With r2SCAN molecular dynamics, we obtain for the recoil ejection of MoS from the surface of clean Mo(110) surface after addition of 1.2 S/nm² (whole MoS group kicked away from the surface along its normal, ligands shared with neighbours included, 10 Mo-Mo and 3 S-Mo surface bonds, Mo 1.66 Å below the topmost atom, 0.84 nm² slab cell at 0 K, single trajectory, 10.77 eV recoil, fragment = kicked atoms and clinging ligands, less whatever has broken away) a magnetic moment within the departing fragment's atomic spheres (at 14.31 fs) of 0.00 μB, a magnetic moment within the departing fragment's atomic spheres (at 28.76 fs) of 1.61 μB, a magnetic moment within the departing fragment's atomic spheres (at 47.12 fs) of 2.47 μB, a magnetic moment within the departing fragment's atomic spheres (at 69.28 fs) of 2.82 μB, a magnetic moment within the departing fragment's atomic spheres (at 101.69 fs) of 3.98 μB and a magnetic moment within the departing fragment's atomic spheres (at 169.54 fs) of 4.51 μB.

Calculations on the recoil ejection of Hf from the surface of hydroxylated monoclinic HfO2(-111), with 2.3 terminal OH, 2.3 bridging OH and 2.3 H2O per nm² (kick along the outward normal to the Hf atom, which has 6 Hf-O bonds to the surface and lies 2.31 Å below the highest atom, 1.31 nm² cell at 0 K, one trajectory after a recoil of 20.85 eV, the departing fragment being the kicked atoms with any ligands that hung on them, less any that have broken away) with r2SCAN molecular dynamics (remark: may be off, as the trajectory didn't conserve energy well) yield a magnetic moment within the departing fragment's atomic spheres (at 122.8 fs) of 0.00 μB, a magnetic moment within the departing fragment's atomic spheres (at 155.8 fs) of 0.00 μB, a magnetic moment within the departing fragment's atomic spheres (at 194.89 fs) of 0.00 μB, a magnetic moment within the departing fragment's atomic spheres (at 249.37 fs) of 0.00 μB, a magnetic moment within the departing fragment's atomic spheres (at 298.88 fs) of 0.00 μB and a magnetic moment within the departing fragment's atomic spheres (at 346.42 fs) of 0.00 μB.